First-principles data

r2SCAN ΔSCF on r2SCAN+rVV10 geometries run on pristine cobalt (0001) substrate, surface Co atom (bonded to 9 Co, and to Si and Br of the adsorbate; 0.2 Å above the adsorbate-free surface's top heavy atom) beside reacted SiBr4 (split into BrSi (on Co) and 3 × Br (on Co)), surface coverage 1.19 nm⁻² (remark: its lab check passed, but had no case like this; its calibration, in a metal, may not carry over; other products may be lower; about the mean of a spin-split line) finished: core-level Co 2p3/2 binding energy (from the Fermi level, calibrated to one measured line) = 778.28 eV